Within HSE06, a (001) thin film of NbNi₃ intermetallic (thickness ≈ 14 Å, Ta substituted for the outermost Nb) is found to have an E_vac − EF of 4.44 eV.